Relaxed structures from a DFT study of one Li atom on free-standing monolayer 1H-MoS2 with one S vacancy in the upper face, at 6% biaxial tension

They can include metastable forms and reference structures, such as a clean host or a free molecule. Learned potentials proposed many of the starting structures, and made any amorphous part.

A slab (LiMo27S53, net moment 1 μB), relaxed in r2SCAN+rVV10:
81
Lattice="15.1323 8.7367 0 -15.1323 8.7367 0 0 0 17" pbc="T T F"
S -1.699 2.942 6.53
S 1.702 2.967 6.517
S -11.741 8.719 6.52
S 11.747 8.728 6.519
S -3.381 11.631 6.549
S -1.717 14.514 6.507
S 1.712 14.526 6.518
S -5.046 2.915 6.565
S 5.047 2.919 6.559
S -6.727 5.82 6.562
S -3.376 5.827 6.56
S -0.003 5.837 6.554
S 3.375 5.84 6.554
S 6.726 5.825 6.557
S -8.407 8.731 6.556
S -5.055 8.73 6.559
S -1.69 8.735 6.554
S 1.684 8.739 6.554
S 5.052 8.739 6.558
S 8.405 8.734 6.555
S -6.733 11.642 6.557
S -0.004 11.637 6.553
S 3.373 11.638 6.552
S 6.732 11.645 6.56
S -5.052 14.553 6.556
S 5.052 14.551 6.559
S 0.003 17.458 6.637
Mo -1.732 1.005 8
Mo 1.739 1.041 7.974
Mo -0.002 3.89 8.041
Mo -1.702 12.602 8.047
Mo 1.688 12.606 8.049
Mo -0.026 15.422 7.973
Mo -3.359 15.526 8.045
Mo -3.373 3.892 8.067
Mo 3.374 3.907 8.059
Mo 6.726 3.884 8.059
Mo -8.406 6.789 8.06
Mo -5.05 6.794 8.065
Mo -1.689 6.799 8.055
Mo 1.687 6.803 8.054
Mo 5.05 6.801 8.061
Mo 8.405 6.793 8.056
Mo -10.088 9.705 8.052
Mo -6.733 9.703 8.06
Mo -3.373 9.701 8.058
Mo -0.004 9.702 8.053
Mo 3.367 9.706 8.058
Mo 6.732 9.705 8.061
Mo 10.088 9.702 8.054
Mo -5.051 12.609 8.054
Mo 5.05 12.611 8.058
Mo 8.406 12.617 8.065
Mo 3.364 15.52 8.051
S 1.671 2.914 9.547
S -0.001 5.828 9.545
S -11.815 8.742 9.522
S 11.809 8.727 9.535
S -0.005 11.646 9.546
S -5.042 14.557 9.547
S -1.683 14.565 9.533
S 1.655 14.569 9.524
S -1.665 2.894 9.554
S -6.73 5.822 9.566
S -3.367 5.833 9.563
S 3.37 5.841 9.559
S 6.729 5.825 9.561
S -8.416 8.732 9.559
S -5.053 8.735 9.562
S -1.686 8.737 9.557
S 1.681 8.739 9.556
S 5.049 8.74 9.561
S 8.414 8.731 9.56
S -10.085 11.648 9.552
S -6.73 11.646 9.56
S -3.373 11.639 9.557
S 3.365 11.645 9.557
S 6.727 11.644 9.564
S 10.084 11.642 9.559
S 5.042 14.555 9.555
Li 0.024 1.372 10.493

A slab (LiMo27S53, net moment 1 μB), relaxed in r2SCAN+rVV10:
81
Lattice="15.1323 8.7367 0 -15.1323 8.7367 0 0 0 17" pbc="T T F"
S -1.674 2.966 6.539
S 1.735 14.536 6.539
S -5.039 2.917 6.598
S 1.714 2.915 6.576
S -10.065 5.831 6.594
S -6.71 5.831 6.597
S -3.353 5.845 6.589
S 0.02 5.836 6.594
S 3.379 5.827 6.603
S 6.733 5.824 6.608
S -8.393 8.745 6.603
S -5.034 8.744 6.603
S -1.67 8.743 6.599
S 1.698 8.741 6.597
S 5.059 8.736 6.603
S 8.411 8.742 6.604
S 11.737 8.724 6.57
S -11.748 8.758 6.575
S -3.353 11.645 6.603
S 0.01 11.646 6.598
S 3.388 11.642 6.589
S -10.075 11.653 6.612
S -6.719 11.65 6.608
S 6.74 11.65 6.599
S -1.706 14.534 6.57
S -5.047 14.556 6.604
S -15.119 8.741 6.652
Mo -1.724 1.038 7.998
Mo 0.039 15.456 7.998
Mo -6.713 3.891 8.098
Mo -3.349 3.902 8.083
Mo 0.022 3.879 8.081
Mo 3.375 3.887 8.107
Mo -11.758 6.811 8.08
Mo -8.389 6.801 8.098
Mo -5.03 6.802 8.1
Mo -1.668 6.802 8.094
Mo 1.698 6.802 8.098
Mo 5.054 6.797 8.107
Mo 8.411 6.797 8.106
Mo -13.408 9.729 8.079
Mo -10.076 9.711 8.107
Mo -6.716 9.71 8.107
Mo -3.351 9.709 8.105
Mo 0.016 9.709 8.098
Mo 3.379 9.711 8.1
Mo 6.736 9.711 8.105
Mo 10.089 9.716 8.104
Mo -8.397 12.622 8.111
Mo -5.037 12.617 8.106
Mo -1.67 12.611 8.104
Mo 1.708 12.617 8.083
Mo 5.059 12.622 8.094
Mo -3.363 15.528 8.093
S -5.027 2.926 9.59
S -1.648 2.899 9.561
S 1.669 2.89 9.589
S -10.08 5.835 9.587
S -6.711 5.829 9.6
S -3.346 5.83 9.595
S 0.016 5.821 9.587
S 3.37 5.83 9.606
S 6.733 5.828 9.61
S -11.792 8.732 9.589
S -8.396 8.735 9.606
S -5.032 8.738 9.605
S -1.665 8.737 9.6
S 1.696 8.742 9.6
S 5.054 8.742 9.605
S 8.414 8.742 9.605
S 11.825 8.752 9.579
S -6.715 11.648 9.61
S -3.352 11.647 9.605
S -10.079 11.651 9.609
S 0.024 11.652 9.59
S 3.379 11.655 9.595
S 6.737 11.658 9.6
S -5.037 14.562 9.599
S -1.638 14.596 9.579
S 1.69 14.591 9.561
Li -1.055 16.861 10.461

A slab (LiMo27S53, net moment 1 μB), relaxed in r2SCAN+rVV10:
81
Lattice="15.1323 8.7367 0 -15.1323 8.7367 0 0 0 17" pbc="T T F"
S -1.694 2.922 6.424
S 5.05 2.924 6.447
S 1.696 2.964 6.4
S 3.363 5.848 6.444
S 6.716 5.834 6.448
S 10.066 5.83 6.443
S -11.719 8.732 6.41
S -8.39 8.738 6.448
S 11.743 8.753 6.419
S -3.376 11.636 6.443
S -6.728 11.651 6.448
S -1.737 14.523 6.39
S 1.727 14.542 6.41
S 0.007 0.015 6.511
S -5.046 2.917 6.46
S -10.067 5.826 6.452
S -6.715 5.824 6.456
S -3.361 5.827 6.453
S -0.003 5.833 6.452
S -5.042 8.733 6.453
S -1.683 8.739 6.453
S 1.68 8.745 6.454
S 5.041 8.749 6.455
S 8.396 8.747 6.452
S -0.002 11.644 6.451
S 3.365 11.65 6.453
S 6.729 11.654 6.457
Mo -0.033 15.453 7.821
Mo 1.757 1.04 7.861
Mo -0.002 3.878 7.94
Mo 3.363 3.907 7.94
Mo 6.725 3.892 7.947
Mo -11.746 6.81 7.942
Mo 8.393 6.803 7.948
Mo 11.753 6.815 7.929
Mo -10.072 9.714 7.944
Mo 13.401 9.724 7.916
Mo -5.049 12.621 7.945
Mo -1.697 12.606 7.94
Mo 1.679 12.618 7.949
Mo -6.722 3.886 7.96
Mo -3.36 3.886 7.955
Mo -8.392 6.798 7.953
Mo -5.038 6.795 7.958
Mo -1.683 6.8 7.953
Mo 1.682 6.805 7.951
Mo 5.039 6.807 7.953
Mo -6.721 9.71 7.953
Mo -3.366 9.707 7.954
Mo -0.003 9.71 7.955
Mo 3.361 9.716 7.957
Mo 6.723 9.714 7.958
Mo 10.08 9.711 7.956
Mo 5.049 12.625 7.954
S -1.658 2.881 9.436
S 1.67 2.903 9.423
S 5.041 2.922 9.44
S -10.078 5.834 9.447
S -0.001 5.821 9.444
S 10.08 5.835 9.435
S 11.793 8.731 9.441
S -11.792 8.76 9.418
S -3.371 11.649 9.448
S -6.727 11.656 9.449
S -0.007 11.655 9.444
S -1.688 14.597 9.409
S 1.65 14.621 9.41
S -5.041 2.915 9.456
S -6.717 5.828 9.46
S -3.355 5.825 9.458
S 3.36 5.835 9.452
S 6.718 5.83 9.452
S -8.399 8.742 9.452
S -5.043 8.738 9.456
S -1.683 8.739 9.456
S 1.678 8.741 9.456
S 5.04 8.745 9.458
S 8.4 8.738 9.456
S 3.36 11.659 9.453
S 6.725 11.655 9.46
Li -0.044 15.965 10.61

A slab (LiMo27S53, net moment 1 μB), relaxed in r2SCAN+rVV10:
81
Lattice="15.1323 8.7367 0 -15.1323 8.7367 0 0 0 17" pbc="T T F"
S 1.752 3.094 6.648
S -1.804 14.407 6.649
S -5.063 2.922 6.717
S 5.077 2.946 6.723
S -1.718 2.973 6.684
S -10.032 5.791 6.706
S -6.715 5.817 6.703
S -3.374 5.849 6.699
S -0.001 5.846 6.719
S 6.733 5.837 6.706
S 10.068 5.813 6.719
S 3.397 5.916 6.691
S -11.652 8.72 6.697
S -8.368 8.735 6.708
S -5.056 8.715 6.703
S -1.69 8.722 6.706
S 1.686 8.742 6.707
S 8.379 8.733 6.699
S 11.697 8.736 6.684
S 5.056 8.756 6.703
S -6.729 11.641 6.707
S -3.426 11.572 6.691
S -0.014 11.601 6.723
S 3.382 11.614 6.708
S 6.736 11.641 6.704
S 1.754 14.465 6.697
S -15.041 8.682 8.022
Mo -1.927 1.111 8.194
Mo 2.014 1.272 8.156
Mo -6.731 3.885 8.209
Mo -3.385 3.936 8.21
Mo 0.01 3.909 8.207
Mo 6.747 3.902 8.212
Mo 3.41 4.02 8.204
Mo -11.675 6.739 8.209
Mo -8.372 6.786 8.21
Mo -5.047 6.791 8.211
Mo -1.697 6.804 8.209
Mo 1.701 6.826 8.209
Mo 5.064 6.835 8.21
Mo 8.39 6.802 8.209
Mo -10.013 9.714 8.217
Mo -6.712 9.697 8.214
Mo -3.388 9.669 8.21
Mo -0.007 9.678 8.212
Mo 3.377 9.699 8.214
Mo 6.727 9.71 8.211
Mo 10.03 9.698 8.21
Mo -1.778 12.509 8.204
Mo 1.712 12.549 8.218
Mo -5.062 12.585 8.209
Mo 5.069 12.592 8.211
Mo -0.095 15.091 8.157
Mo -3.382 15.508 8.207
S -5.061 2.921 9.701
S -1.718 2.959 9.729
S 5.072 2.955 9.697
S 1.757 3.055 9.733
S -10.032 5.79 9.71
S -6.715 5.816 9.717
S -3.374 5.848 9.721
S 0.001 5.842 9.697
S 6.734 5.839 9.716
S 3.394 5.909 9.724
S -11.683 8.721 9.732
S -8.364 8.731 9.718
S -5.052 8.715 9.719
S -1.691 8.721 9.716
S 1.685 8.739 9.717
S 8.38 8.733 9.721
S 11.71 8.743 9.729
S 5.058 8.753 9.719
S -6.727 11.643 9.717
S -3.422 11.577 9.724
S -0.024 11.601 9.697
S 3.388 11.613 9.719
S 6.737 11.642 9.717
S -1.768 14.422 9.733
S 1.737 14.491 9.732
S -5.06 14.55 9.697
Li -13.912 8.031 10.352

A slab (LiMo27S53, net moment 1 μB), relaxed in r2SCAN+rVV10:
81
Lattice="15.1323 8.7367 0 -15.1323 8.7367 0 0 0 17" pbc="T T F"
Li 13.533 9.651 6.298
S -5.058 2.922 7.695
S -1.694 2.973 7.661
S 1.701 2.97 7.651
S -10.08 5.819 7.7
S -6.726 5.827 7.694
S -3.372 5.849 7.693
S 0.007 5.844 7.702
S 3.372 5.848 7.689
S 6.723 5.823 7.696
S -11.715 8.723 7.655
S -8.392 8.73 7.691
S -5.048 8.736 7.697
S -1.682 8.737 7.695
S 1.687 8.743 7.695
S 5.046 8.737 7.697
S 8.386 8.733 7.694
S 11.72 8.712 7.667
S -6.733 11.64 7.696
S -3.379 11.628 7.69
S 0.003 11.634 7.694
S 3.38 11.634 7.691
S 6.724 11.647 7.694
S -10.079 11.652 7.695
S -5.062 14.542 7.701
S -1.727 14.513 7.655
S 1.725 14.508 7.652
S 0 17.469 7.857
Mo 1.801 1.042 9.124
Mo 0.015 15.38 9.114
Mo -1.792 1.057 9.166
Mo -6.731 3.887 9.192
Mo -3.376 3.912 9.188
Mo 0.012 3.897 9.193
Mo 3.369 3.908 9.184
Mo 6.725 3.882 9.196
Mo -8.399 6.794 9.196
Mo -5.049 6.8 9.198
Mo -1.685 6.805 9.197
Mo 1.691 6.81 9.195
Mo 5.047 6.799 9.198
Mo 8.397 6.79 9.197
Mo -10.07 9.698 9.189
Mo -6.727 9.703 9.199
Mo -3.367 9.701 9.198
Mo 0.002 9.703 9.195
Mo 3.369 9.706 9.199
Mo 6.722 9.707 9.198
Mo 10.063 9.709 9.188
Mo -5.056 12.604 9.196
Mo -1.698 12.597 9.185
Mo 1.703 12.601 9.189
Mo 5.05 12.611 9.196
Mo -3.377 15.506 9.194
Mo 3.366 15.528 9.195
S -5.049 2.917 10.686
S -1.676 2.938 10.688
S 1.685 2.913 10.676
S 5.041 2.912 10.686
S -10.085 5.822 10.691
S -6.726 5.823 10.699
S -3.37 5.837 10.699
S 0.007 5.837 10.692
S 3.368 5.835 10.698
S 6.722 5.821 10.701
S -11.778 8.736 10.679
S -8.403 8.732 10.7
S -5.047 8.736 10.701
S -1.681 8.739 10.7
S 1.685 8.743 10.701
S 5.047 8.737 10.702
S 8.398 8.736 10.698
S 11.76 8.732 10.678
S -6.733 11.642 10.701
S -3.37 11.637 10.696
S 0 11.646 10.685
S 3.372 11.641 10.7
S 6.728 11.65 10.699
S -5.055 14.545 10.696
S -1.671 14.549 10.668
S 1.684 14.559 10.679

A slab (LiMo27S53, net moment 1 μB), relaxed in r2SCAN+rVV10:
81
Lattice="15.1323 8.7367 0 -15.1323 8.7367 0 0 0 17" pbc="T T F"
Li -0.001 1.823 6.329
S -1.703 2.978 7.61
S 1.701 2.979 7.61
S -11.696 8.716 7.62
S 11.695 8.716 7.621
S -1.729 14.509 7.619
S 1.727 14.509 7.618
S -6.727 5.825 7.663
S 6.725 5.825 7.663
S -3.378 5.854 7.656
S -0.001 5.856 7.666
S 3.375 5.855 7.656
S -8.384 8.729 7.661
S -5.047 8.74 7.666
S -1.686 8.745 7.665
S 1.684 8.745 7.665
S 5.045 8.74 7.666
S 8.382 8.729 7.661
S -6.725 11.644 7.664
S -3.38 11.633 7.66
S -0.001 11.637 7.664
S 3.378 11.633 7.66
S 6.723 11.644 7.664
S -10.065 11.651 7.661
S 10.063 11.651 7.661
S -5.058 14.551 7.67
S 5.056 14.55 7.67
S -0.001 17.451 7.819
Mo -3.384 3.91 9.142
Mo 3.382 3.911 9.142
Mo -13.305 9.749 9.087
Mo 13.303 9.749 9.087
Mo 0 15.379 9.082
Mo -0.001 3.916 9.156
Mo -8.397 6.793 9.166
Mo -5.05 6.801 9.165
Mo -1.689 6.81 9.163
Mo 1.686 6.811 9.163
Mo 5.048 6.801 9.165
Mo 8.395 6.793 9.166
Mo 11.759 6.788 9.161
Mo -10.06 9.696 9.158
Mo -6.722 9.705 9.169
Mo -3.368 9.707 9.169
Mo -0.001 9.706 9.166
Mo 3.366 9.707 9.169
Mo 6.72 9.706 9.169
Mo 10.058 9.696 9.159
Mo -8.401 12.621 9.162
Mo -5.053 12.608 9.166
Mo -1.702 12.602 9.155
Mo 1.7 12.602 9.156
Mo 5.05 12.608 9.166
Mo 8.399 12.621 9.162
Mo 3.371 15.524 9.161
S -1.695 2.908 10.619
S 1.692 2.908 10.619
S -1.679 14.561 10.643
S 1.677 14.561 10.643
S -5.047 2.916 10.651
S 5.045 2.916 10.65
S -6.725 5.822 10.668
S -3.372 5.831 10.661
S -0.001 5.841 10.661
S 3.37 5.831 10.661
S 6.723 5.822 10.668
S -11.763 8.726 10.65
S -8.395 8.733 10.67
S -5.046 8.736 10.671
S -1.684 8.742 10.67
S 1.682 8.742 10.67
S 5.044 8.736 10.671
S 8.393 8.733 10.67
S 11.761 8.726 10.651
S -6.73 11.647 10.67
S -3.372 11.643 10.669
S -0.001 11.65 10.656
S 3.369 11.643 10.669
S 6.727 11.647 10.671
S -5.051 14.555 10.661
S 5.049 14.555 10.661

A slab (LiMo27S53, net moment 1 μB), relaxed in r2SCAN+rVV10:
81
Lattice="15.1323 8.7367 0 -15.1323 8.7367 0 0 0 17" pbc="T T F"
Li -13.554 7.824 6.328
S -1.702 2.977 7.619
S 1.702 2.985 7.621
S -11.701 8.719 7.61
S 11.702 8.72 7.619
S -1.736 14.505 7.621
S 1.73 14.509 7.61
S -5.053 2.916 7.665
S 5.059 2.93 7.662
S -10.06 5.807 7.667
S -6.716 5.821 7.666
S -3.368 5.846 7.661
S -0.001 5.839 7.671
S 3.369 5.847 7.662
S 6.723 5.826 7.665
S 10.074 5.816 7.671
S -8.373 8.732 7.657
S -5.04 8.735 7.667
S -1.685 8.736 7.665
S 1.683 8.734 7.664
S 5.047 8.732 7.667
S 8.385 8.728 7.661
S -6.723 11.647 7.664
S -3.38 11.63 7.662
S -0.009 11.626 7.662
S 3.383 11.62 7.657
S 6.732 11.64 7.666
S -0.019 0.009 7.822
Mo -1.814 1.046 9.082
Mo 1.792 1.075 9.087
Mo -10.054 9.709 9.143
Mo 1.696 12.587 9.143
Mo -0.036 15.381 9.087
Mo -6.725 3.881 9.167
Mo -3.367 3.907 9.156
Mo -0.001 3.893 9.162
Mo 3.368 3.912 9.16
Mo 6.731 3.887 9.163
Mo -11.74 6.777 9.156
Mo -8.39 6.791 9.164
Mo -5.042 6.798 9.17
Mo -1.687 6.805 9.167
Mo 1.686 6.804 9.167
Mo 5.045 6.798 9.17
Mo 8.394 6.793 9.167
Mo 11.76 6.789 9.162
Mo -6.717 9.707 9.166
Mo -3.366 9.703 9.17
Mo -0.002 9.699 9.163
Mo 3.366 9.699 9.166
Mo 6.724 9.702 9.17
Mo 10.064 9.697 9.156
Mo -5.051 12.609 9.167
Mo -1.705 12.598 9.159
Mo 5.055 12.605 9.164
S -1.682 2.908 10.644
S -11.767 8.748 10.62
S 11.773 8.738 10.644
S 1.673 14.551 10.62
S -5.042 2.91 10.656
S 1.677 2.922 10.651
S -10.073 5.815 10.662
S -6.719 5.821 10.671
S -3.363 5.833 10.67
S -0.002 5.831 10.662
S 3.366 5.835 10.671
S 6.723 5.821 10.672
S 10.081 5.821 10.662
S -8.397 8.738 10.662
S -5.044 8.736 10.672
S -1.681 8.739 10.671
S 1.681 8.737 10.67
S 5.044 8.735 10.672
S 8.399 8.731 10.67
S -10.083 11.646 10.652
S -6.727 11.647 10.67
S -3.372 11.639 10.671
S 0.004 11.644 10.651
S 3.365 11.637 10.662
S 6.731 11.643 10.671
S -1.693 14.558 10.651

A slab (LiMo27S53, net moment 1 μB), relaxed in r2SCAN+rVV10:
81
Lattice="15.1323 8.7367 0 -15.1323 8.7367 0 0 0 17" pbc="T T F"
S -11.579 8.706 6.641
S 11.578 8.706 6.64
S -1.726 3.016 6.69
S 1.724 3.015 6.692
S -6.719 5.82 6.699
S 6.717 5.82 6.699
S -3.383 5.854 6.7
S -0.001 5.884 6.7
S 3.382 5.853 6.701
S -8.311 8.716 6.684
S -5.022 8.732 6.696
S -1.683 8.744 6.696
S 1.681 8.743 6.696
S 5.02 8.732 6.695
S 8.309 8.715 6.683
S -6.71 11.643 6.698
S -3.381 11.62 6.69
S -0.001 11.621 6.709
S 3.379 11.62 6.691
S 6.708 11.643 6.697
S -10.041 11.655 6.716
S 10.039 11.655 6.714
S -5.063 14.545 6.71
S -1.716 14.492 6.674
S 1.715 14.492 6.674
S 5.061 14.545 6.711
S -0.001 0.1 8.075
Mo -3.409 3.94 8.209
Mo 3.407 3.939 8.21
Mo -0.001 3.988 8.202
Mo -11.743 6.786 8.197
Mo -8.371 6.792 8.201
Mo -5.045 6.806 8.206
Mo -1.693 6.825 8.203
Mo 1.691 6.825 8.204
Mo 5.043 6.806 8.206
Mo 8.369 6.792 8.2
Mo 11.742 6.786 8.196
Mo -9.946 9.674 8.196
Mo -6.681 9.699 8.202
Mo -3.36 9.702 8.203
Mo -0.001 9.696 8.202
Mo 3.359 9.702 8.203
Mo 6.68 9.699 8.202
Mo 9.944 9.674 8.195
Mo -13.022 9.84 8.156
Mo 13.021 9.84 8.155
Mo -8.379 12.623 8.204
Mo -5.046 12.596 8.2
Mo -1.719 12.567 8.2
Mo 1.717 12.567 8.201
Mo 5.044 12.596 8.201
Mo 8.377 12.623 8.204
Mo -0.001 15.239 8.188
S -1.718 2.992 9.725
S 1.715 2.992 9.726
S -6.722 5.82 9.709
S 6.721 5.821 9.709
S -3.382 5.859 9.711
S -0.001 5.886 9.703
S 3.38 5.859 9.711
S -11.605 8.722 9.727
S -8.317 8.716 9.716
S -5.023 8.735 9.712
S -1.682 8.745 9.709
S 1.68 8.745 9.71
S 5.022 8.735 9.711
S 8.316 8.716 9.716
S 11.604 8.723 9.726
S -10.036 11.647 9.689
S -6.708 11.644 9.707
S -3.38 11.622 9.712
S -0.001 11.624 9.693
S 3.378 11.622 9.712
S 6.707 11.643 9.707
S 10.034 11.647 9.688
S -5.059 14.548 9.687
S -1.707 14.5 9.72
S 1.705 14.499 9.72
S 5.058 14.548 9.688
Li -0.001 1.426 10.36
